Computed values

r²SCAN on r²SCAN+rVV10 geometries run on bare Si(100), with buckled dimers (p(2×2)), surface Si atom (bonded to 3 Si, and to Al of the adsorbate; 0.2 Å below the adsorbate-free surface's top heavy atom) beside reacted AlMe2(OiPr) (split into C4H10AlO (on Si) and CH3 (on Si)), coverage 0.85 per nm² (remark: other products may be lower) finished: ground-state Bader charge of Si = -0.63 e, QTAIM charge of Si in the presence of the core hole, including the hole's charge = -1.55 e
r²SCAN on r²SCAN+rVV10 geometries run on α-cristobalite SiO₂ (101) with silanol number α_OH = 4.9 nm⁻² (single silanols), Si atom (in C4H12NO3Si; bonded to N and 2 C, and to O of the surface) of the adsorbed product of the step O-SiMe2(NMe2)* + O3 → O-SiMe2(NMeCH2-OOOH)* (earlier: SiMe2(NMe2)2 binds at O-H and loses NMe2 as HNMe2), at a coverage of 0.61/nm² (remark: the product may have lower forms) finished: ground-state Bader charge of Si = 2.97 e, QTAIM charge of Si in the presence of the core hole, including the hole's charge = 2.47 e, Bader electron gain ΔN of the adsorbate in response to core ionization (overestimates the transferred charge) = 0.21